DFT results

[optB86b-vdW] NaAlSe2 (space group No. 122): reciprocal of the direction-averaged inverse hole effective mass = 0.595 mₑ
[MACE-MPA-0 (machine-learned potential)] Ca4HgSe5 (space group No. 166): frequency of the lowest Γ-point optical mode (negative values denote imaginary frequencies) = 25.55 cm⁻¹
[r2SCAN] Ti2Nb4Mo8AlAg (space group No. 12): atomic volume = 16 Å3/atom
[r2SCAN] Li7Cu (space group No. 69), same cell size and shape as Au7Cu: calculated Eg = 0.0 eV